DFT results

Task: estimate the r2SCAN result for MgBe2Se3 in C2.
Answer: net magnetization 0.00 Bohr magnetons per atom

Q: What does PBE give for RbRhSb in P4/nmm?
A: The net magnetization is 0.00 Bohr magnetons per atom.

Task: estimate the PBE result for Ru2TaSi in I4/mmm.
Answer: net magnetization 0.00 Bohr magnetons per atom

Task: estimate the r2SCAN result for ScFe2Co3 in P6/mmm.
Answer: net magnetization 1.60 Bohr magnetons per atom

Task: estimate the r2SCAN result for RbSbTeO6 in #74.
Answer: net magnetization 0.00 Bohr magnetons per atom

Q: What does HSE06 give for Rb2AgLuI6 in Fm-3m?
A: The net magnetization is 0.00 Bohr magnetons per atom.

Q: What does r2SCAN give for CsLaTe2 in #166?
A: The net magnetization is 0.00 Bohr magnetons per atom.

Task: estimate the r2SCAN result for Sr2Pb2SmCu3O8 in #123 (remark: 4f moments left out).
Answer: net magnetization 0.00 Bohr magnetons per atom

Task: estimate the r2SCAN result for TiMoAl6 in #123.
Answer: net magnetization 0.00 Bohr magnetons per atom

Q: What does r2SCAN give for Fe6Rh2N in #65?
A: The net magnetization is 2.08 Bohr magnetons per atom.

Task: estimate the HSE06 result for BaCuO2I in Cmcm.
Answer: net magnetization 0.00 Bohr magnetons per atom

Task: estimate the r²SCANh result for LiLuS2 in #141.
Answer: net magnetization 0.00 Bohr magnetons per atom

Q: What does r²SCAN+rVV10 give for Li2Pt(OH)6 in #148?
A: The net magnetization is 0.00 Bohr magnetons per atom.

Q: What does r2SCAN give for Hf5Sn4 in #193?
A: The net magnetization is 0.00 Bohr magnetons per atom.

Task: estimate the r2SCAN result for YMnNi4 in Cmmm.
Answer: net magnetization 0.81 Bohr magnetons per atom

Q: What does r²SCAN+rVV10 give for Tl4HgSe3 in Ibam?
A: The net magnetization is 0.00 Bohr magnetons per atom.